Simulation summary

(Al2O3)0.538(SiO2)0.385(ZrO2)0.077 glass
functional: r²SCAN with HSE06's shift
remark: a learned potential made the glass
theoretical optical gap E_opt from Tauc extrapolation: 6.06 eV
refractive index at a wavelength of 633 nm: 1.642

Ge17Si42Se41 glass (at.%)
functional: r²SCAN with HSE06's shift
remark: a learned potential made the glass; this method failed a lab check: Tauc gap, between like materials
theoretical optical gap E_opt from Tauc extrapolation: 1.27 eV

(Ta2O5)0.342(SiO2)0.658 glass
functional: r²SCAN with HSE06's shift
remark: a learned potential made the glass
theoretical optical gap E_opt from Tauc extrapolation: 5.05 eV
refractive index at a wavelength of 633 nm: 1.762

amorphous Sn61Hf27Zr12 oxide
functional: r²SCAN with HSE06's shift
remark: a learned potential made the glass
theoretical optical gap E_opt from Tauc extrapolation: 3.30 eV
refractive index at a wavelength of 633 nm: 2.066

Hf0.74Si0.26O1.69N0.21 glass
functional: r²SCAN with HSE06's shift
remark: a learned potential made the glass
theoretical optical gap E_opt from Tauc extrapolation: 4.28 eV
refractive index at a wavelength of 633 nm: 1.992

amorphous PbO–Al<sub>2</sub>O<sub>3</sub>–Bi<sub>2</sub>O<sub>3</sub>–TeO<sub>2</sub> (30.4 mol% PbO, 9.9 mol% Al<sub>2</sub>O<sub>3</sub>, 7 mol% Bi<sub>2</sub>O<sub>3</sub>, 52.6 mol% TeO<sub>2</sub>)
functional: r²SCAN with HSE06's shift
remark: a learned potential made the glass
theoretical optical gap E_opt from Tauc extrapolation: 3.48 eV
refractive index at a wavelength of 633 nm: 2.147

Ta2O5–La2O3 glass (80 mol% Ta2O5, 20 mol% La2O3)
functional: r²SCAN with HSE06's shift
remark: a learned potential made the glass
theoretical optical gap E_opt from Tauc extrapolation: 4.80 eV
refractive index at a wavelength of 633 nm: 2.093

amorphous Sn63In24Ga13 oxide
functional: r²SCAN with HSE06's shift
remark: a learned potential made the glass
theoretical optical gap E_opt from Tauc extrapolation: 2.29 eV
refractive index at a wavelength of 633 nm: 2.070

amorphous Al66Zr25Hf9 oxide
functional: r²SCAN with HSE06's shift
remark: a learned potential made the glass
theoretical optical gap E_opt from Tauc extrapolation: 5.58 eV
refractive index at a wavelength of 633 nm: 1.887

(SnO2)0.679(Ga2O3)0.19(SiO2)0.131 glass
functional: r²SCAN with HSE06's shift
remark: a learned potential made the glass
theoretical optical gap E_opt from Tauc extrapolation: 2.65 eV
refractive index at a wavelength of 633 nm: 1.969

(ZnO)0.386(SiO2)0.351(In2O3)0.17(HfO2)0.094 glass
functional: r²SCAN with HSE06's shift
remark: a learned potential made the glass
theoretical optical gap E_opt from Tauc extrapolation: 3.40 eV
refractive index at a wavelength of 633 nm: 1.863

amorphous Ge29S71
functional: r²SCAN with HSE06's shift
remark: a learned potential made the glass; this method failed a lab check: Tauc gap, between like materials
theoretical optical gap E_opt from Tauc extrapolation: 2.39 eV

(HfO2)0.674(Y2O3)0.163(ZrO2)0.163 glass
functional: r²SCAN with HSE06's shift
remark: a learned potential made the glass
theoretical optical gap E_opt from Tauc extrapolation: 5.43 eV
refractive index at a wavelength of 633 nm: 2.065

(Ta2O5)0.575(TiO2)0.268(SiO2)0.157 glass
functional: r²SCAN with HSE06's shift
remark: a learned potential made the glass
theoretical optical gap E_opt from Tauc extrapolation: 4.48 eV
refractive index at a wavelength of 633 nm: 2.095

In2O3-WO3 glass (molar ratio 81.8:18.2)
functional: r²SCAN with HSE06's shift
remark: a learned potential made the glass
theoretical optical gap E_opt from Tauc extrapolation: 2.65 eV
refractive index at a wavelength of 633 nm: 2.124

HfO2–GeO2 glass (95 mol% HfO2, 5 mol% GeO2)
functional: r²SCAN with HSE06's shift
remark: a learned potential made the glass
theoretical optical gap E_opt from Tauc extrapolation: 5.44 eV
refractive index at a wavelength of 633 nm: 2.083